the KRuPb2O6(010) surface [P21/c, no. 14] (9.4-Å-thick slab) was studied in hybrid DFT (HSE06) (remark: doubtful), where its electron work function equals 5.5 eV.
the HfPtAl(10-10) surface [P-62m, no. 189] (18.4-Å-thick slab) was studied in DFT (r2SCAN), where its electron work function equals 4.1 eV.
Within hybrid DFT (HSE06), the Hf3ZrCo2(110) surface [Pmc21, no. 26] (7.6-Å-thick slab) is found to have an electron work function of 3.4 eV.
Within DFT (PBEsol), the BaRh2In5(010) surface [Immm, no. 71] (11.7-Å-thick slab) is found to have an electron work function of 3.7 eV.
Within DFT-LDA, the (110) surface of MgNbZn2 [P4/mmm] (6.2 Å film) is found to have an electron work function of 4.1 eV.
Within MGGAC, a (11-20)-oriented slab of Mg4PtPdGe2 (around 9 Å in thickness) (remark: doubtful) is found to have an electron work function of 4.2 eV.
Within MS1, the (110) surface of CaAuInGa [Cmc21] (12.5 Å film) is found to have an electron work function of 3.0 eV.
the AgCu(100) surface [P4/nmm, no. 129] (7.1-Å-thick slab) was studied in vdW-DF-C09, where its electron work function equals 4.1 eV.